- NZr (space group P6₃/mmc), neutral interstitial hydrogen, 36-atom supercell: SCAN electronic density of states near the Fermi level (within about 0.4 eV) 0.243 states/eV per atom
- AlB₂ (space group P6/mmm), (112̄0) slab, d_slab = 10.5 Å: PET-MAD-S 1.6 (machine-learned potential) γ_surf 2.4 J/m2
- MoS₂Se₂Ta (space group P6̄m2), chlorine on the sulfur site, 1 out of 8: PBE+D3(BJ) substitutional energy -0.5 eV
- ThRu2B2 (space group Fddd), neutral B interstitial, 30-atom cell, from the pure elements: DFT (r2SCAN) energy of formation 1.6 eV
- SSeW (space group Cm), nanosheet, 2 ML: r²SCAN+D3(BJ) harmonic mean of the directional hole effective masses 1.077 m₀
- Cl₈CuFeLi₄ (space group C2/m): DFT-PBEsol electronic density of states near the Fermi level (within about 0.4 eV) 0.296 states/eV per atom, spin polarization ratio near the Fermi energy -51.25 %, maximum local spin moment 3.603 μB
- NaSScTe (space group R3m): PET-OMAD-S (machine-learned potential) (remark: without LO-TO splitting) maximum zone-center phonon frequency (no LO-TO splitting) 294 cm^-1
- PSn (space group I4mm), (100) slab, d_slab = 9.5 Å: DFT-PBEsol electronic density of states near the Fermi level (within about 0.2 eV) 0.639 states/eV per atom
- ordered Zr₀.₂₅Hf₀.₂₅Ti₀.₅O₂ (space group C222): DFT-PBE ΔH_mix relative to ZrTi₃O₈ (C222) and ZrHf₃O₈ (C222) 14.39 meV atom⁻¹
- Sr3Zn6Sb5As (space group P31m): DFT-PBEsol volume 26 Å3/atom
- ordered CuIn₀.₅Al₀.₅O₂ (space group P3̄m1): MACE-MPA-0 (machine-learned potential) volume 12 Å3/atom
- Al₃Co₃Ti₂ (space group R3m), (112̄0) slab, d_slab = 5.5 Å: EAM (force field) γ_surf 1.4 J/m2
- ordered AlP₀.₂₅As₀.₅Sb₀.₂₅ (space group R3m), (112̄0) slab, d_slab = 6.1 Å: DFT-PBE (remark: doubtful: the gap is so narrow that the bands may be crossed or inverted) computed band gap 0.1 eV
- Ni3Cd3S4 (space group Pm), P substituting for S (next to 1 Ni), 25% P: DFT-PBEsol electronic density of states near the Fermi level (within about 0.4 eV) 0.491 states/eV per atom
- AuInO₂ (space group R3̄m), neutral gold self-interstitial, vs. pure elements, 28 atoms/cell: r²SCAN+rVV10 (remark: doubtful: it includes the strain energy of another functional's geometry) energy of formation 2.6 eV
- Pd, (101̄0)-cut slab, ca. 9 Å thick: DFT-PBEsol E_vac − EF 5.3 eV
- In3Al3PAs5 (space group P3m1), neutral In vacancy (site 1 of 3), 36-atom cell: hybrid DFT (HSE06) (remark: doubtful: the moment doesn't fit the electron count, so bands are partly filled on this k-mesh) computed largest Eg near the Fermi energy 0.608 eV, computed E_LUMO − E_HOMO 0.000 eV, net spin magnetisation per cell 2 μB, maximum local spin moment 0.359 μB
- Bi₄S₉Sb₂, nanosheet: HSE06@PBE EA 5.0 eV
- MoSTe (space group R3m), nanosheet, 1 layer thick: DFT (LDA) (remark: doubtful) ionization potential 4.7 eV
- Pt3Au (space group Pm-3m): DFT (r2SCAN) Debye temperature from elastic constants 218.5 K
- SeTeZr (space group P6̄m2), arsenic on the selenium site, 1 out of 8: DFT (LDA) electronic density of states near the Fermi level (within about 0.4 eV) 0.452 states/eV per atom
- LaSe₃Y₂ (space group Immm): PET-OMAD-S (machine-learned potential) Voigt–Reuss–Hill shear modulus 24.82 GPa, polycrystalline Young's modulus (Hill) 67.05 GPa, frequency of the highest optical mode at Γ in the computed cell 212.2 cm^-1, ΔH_mix relative to LaSe (Fm3̄m) and YSe (Fm3̄m) 13.20 meV atom⁻¹, Hill-averaged Poisson ratio 0.350, polycrystalline longitudinal sound velocity 4.142 km/s
- ordered Hf₀.₅Ti₀.₅S₂ (space group Pc), neutral hafnium on the titanium site, vs. pure elements, 24 atoms/cell: PET-MAD-S 1.6 (machine-learned potential) energy of formation -1.1 eV
- SnSi5Ge6 (space group P3m1), neutral Ge vacancy (site 2 of 6), 48-atom cell, from the pure elements: DFT (LDA) (remark: doubtful: it includes the strain energy of another functional's geometry) energy of formation 1.3 eV